Simulation summary

compound; symmetry; functional; result
rhombohedral GaAlAsP; #160; r2SCAN shifted to the HSE06 gap; "refractive index at long wavelengths 2.92; electronic permittivity 8.52; refractive index at 589 nm 3.23; birefringence at long wavelengths 0.016; birefringence at 589 nm 0.011; onset of direct absorption at 1 per μm 2.26 eV"
monoclinic Sr₃AcV₂O₈; #5; r2SCAN+U shifted to the HSE06 gap; "refractive index at long wavelengths 2.33; electronic permittivity 5.42; refractive index at 589 nm 1.81; birefringence at long wavelengths 0.468; birefringence at 589 nm 0.666; onset of direct absorption at 1 per μm 1.88 eV"
monoclinic C₁₃H₁₆S₅; #4; r2SCAN+rVV10 shifted to the HSE06 gap; "refractive index at long wavelengths 1.92; electronic permittivity 3.68; refractive index at 589 nm 2.02; birefringence at long wavelengths 0.354; birefringence at 589 nm 0.497; Abbe number 7.1"
Sc2S3; Fddd; r2SCAN shifted to the HSE06 gap; "refractive index at long wavelengths 2.61; electronic permittivity 6.83; refractive index at 589 nm 2.87; birefringence at long wavelengths 0.014; birefringence at 589 nm 0.006; onset of direct absorption at 1 per μm 2.80 eV"